Simulation summary

| Crystal | Space group | Theory | Remark | Result |
|---|---|---|---|---|
| Zr2Pd9Au | P4/mmm | r2SCAN | metallic, and in good metals electrons carry most of the heat | ratio of bulk modulus to shear modulus 2.51; speed of sound (longitudinal) 4.82 km s⁻¹; transverse sound velocity 2.46 km s⁻¹; average sound speed v_avg 2.75 km s⁻¹; θ_Debye 326 K; minimum phonon thermal conductivity 0.86 W/mK |
| IrF3 | Fd-3m | r2SCAN | - | density-of-states mass of conduction electrons 7.9 m0; effective density of states for electrons at T = 300 K 5.5e+20 per cm³; gap to the next-higher conduction band 0.00 eV; effective mass of a hole (m*_h) 4.7 m0; valence-band density-of-states effective mass 13 m0; N_V (300 K) 1.1e+21 per cm³ |
| C12H18F4O6 | P21212 | r²SCAN+rVV10 | - | m_h* (∥ c) 9.2 m0; hole effective mass along the a axis 22 m0; b-axis hole mass m_h,b 30 m0 |
| (C8H14N2)Br2 | P-1 | r²SCAN+rVV10 | - | E_form -0.2 eV atom⁻¹ |